Computed values

When an ultrathin sheet of ZrI2 is calculated with HSE06 hybrid DFT, the calculated largest energy gap near the Fermi level is 0.801 eV and the calculated HOMO-LUMO gap is 0.801 eV.
We ran HSE06 hybrid DFT on P_S (site 1 of 3) in a sheet of ordered ZrS1.5Se0.5 (1 in 18) and found that its calculated largest energy gap near the Fermi level is 1.431 eV and its calculated HOMO-LUMO gap is 0.000 eV.
When Be substituting for Mg in MgHg2Zn2Se5 (I-4m2) (1 in 5) is calculated with HSE06 hybrid DFT, the calculated largest energy gap near the Fermi level is 1.336 eV and the calculated HOMO-LUMO gap is 1.336 eV.
We ran HSE06 hybrid DFT on Fr2LiInCl6 (Fm-3m) and found that its calculated largest energy gap near the Fermi level is 4.250 eV and its calculated HOMO-LUMO gap is 4.250 eV.